{"compound": "Ga2Ta4C", "system": "(100) slab, around 7 Å in thickness, indices relative to the ordered structure's axes", "method": "PBEsol", "cell parameter a [angstrom]": 3.059, "b-axis length [angstrom]": 9.865, "mean nearest-neighbour distance [angstrom]": 2.265, "out-of-plane distance between the outermost atoms [angstrom]": 5.502}
{"compound": "AlBN2", "space_group": "R3m, #160", "system": "(11-20) slab, t_film = 8.5 Å", "method": "GW (G0W0@r²SCAN)", "computed lowest direct band-gap energy E_dir [eV]": 4.574}
{"compound": "HfZrCS", "space_group": "P63mc", "method": "r²SCAN", "cell parameter a [angstrom]": 3.401, "unit-cell edge length c [angstrom]": 12.12}
{"compound": "Rh3W", "space_group": "P6_3/mmc, #194", "system": "(10-11) slab, t_film = 15.9 Å", "method": "GAM", "remark": "doubtful: it includes the strain energy of another functional's geometry", "specific surface energy [J/m²]": 3.03}